Computed values

DFT-r2SCAN gives the carbon-oxygen pair (C_i–O_i) in 4H-carborundum (N↑ − N↓ equivalent to 1 μB at q = -1 and 0 μB at q = -2) (remark: such energies were too low in their lab check) a vertical absorption energy for exciting an electron from the defect at charge -2 to the conduction band of 0.84 eV and a vertical photoluminescence energy for hole capture at charge -2 of 1.77 eV.
LAK on r²SCAN geometries gives an In atom (bonded to 4 O; 3.47 Å from the defect) at interstitial H (charge -1; as H on metal; nearest metals In at 1.8 Å, In at 1.8 Å, In at 3.2 Å, In at 3.5 Å and In at 3.6 Å) in a-In-Zn-O (cation ratio In:Zn = 2:1) (remark: such values missed their lab check, which had only other elements; a learned potential made the glass; usually not the lowest form at this charge; includes a lasting rearrangement of the glass) a nuclear quadrupole interaction constant C_Q(¹¹⁵In) of 233 MHz.
CCSD(T)//ωB97X-D3(BJ) predicts that the gas-phase ion-pair formation e⁻ + Se(NMe2)(OH) → Se(OH)⁻ + NMe2⁺ (rearranged) + e⁻ (remark: not checked against measurements) has a thermochemical threshold Eth(0 K) of 6.28 eV.
ωB97M-V/SMD//B3LYP-D4 with no outer waters gives the aqueous conversion of [Mn(C2H7NO)(OH)(H2O)3]⁺ (octahedral, sextet, ligand bound by 1 alcohol OH and 1 amine N, protonated at coordinated alcohol O) to [Mn(C2H7NO)(OH)(H2O)4]⁺ (octahedral, sextet, ligand bound by 1 amine N, protonated at alcohol O) (balanced by liquid water; ligand, in any protonation state: ethanolamine) (remark: not checked against measurements) a standard Gibbs energy change at 25 °C of 3.2 kJ/mol.
CCSD(T)//ωB97X-D3(BJ) gives gas-phase ligand exchange between SnCl4 and BBr3 to form SnBrCl3 and BBr2Cl (remark: not checked against measurements; part of the path wasn't followed, so the barrier may be higher; its basis overbinds saddles with such heavy atoms, so the barrier is probably too low) a ΔH‡(298 K) from separated reactants on the singlet surface of 45.7 kJ/mol.
harmonic transition-state theory on optB88-vdW//rev-vdW-DF2 predicts that the reaction Hf(CH3O)(MeCp)* → Hf(MeCp)* + CH3O* on Si-terminated HfSi(210) (axes b < c < a) (remark: the same calculation in rev-vdW-DF2 missed its lab check on barriers) has a log10 of the forward rate constant in s⁻¹ at 200 °C of -4.6, a log10 of the forward rate constant in s⁻¹ at 300 °C of -1.4, a log10 of the forward rate constant in s⁻¹ at 400 °C of 0.8 and a base-10 logarithm of the per-site reverse rate constant in s⁻¹ at 300 °C and unit coverages of 6.4.
DFT-HSE06 predicts that an iridium dopant on a silicon site (Ir_Si) in β-trisilicon tetranitride (P63/m) (charge -1, spin 1, about Cs symmetry, nucleus: Si with 4 N at 1.66 to 1.75 Å, 3.06 Å from the atom with the most spin, mean of 2 alike) (remark: the ground state is unsure; the isotropic part lacks core polarization) has a ²⁹Si HFC Axx (principal value of smallest magnitude) of -10.2 MHz, an intermediate-magnitude principal value of the ²⁹Si hyperfine tensor of -11.3 MHz and a largest-magnitude principal value of the ²⁹Si hyperfine tensor of -13.0 MHz.
HSE06 on r²SCAN geometries gives a Ga atom (bonded to 4 O; 2.77 Å from the defect) at interstitial H (charge -1; as H on metal; nearest metals Ga at 1.7 Å, Ga at 1.8 Å, Ga at 2.8 Å, Ga at 3.0 Å and Ga at 3.6 Å) in a-Ga-Zn-O (cation ratio Ga:Zn = 5:1) (remark: such values missed their lab check; a learned potential made the glass; usually not the lowest form at this charge; includes a lasting rearrangement of the glass) a gallium-71 quadrupolar coupling C_Q of 22.8 MHz.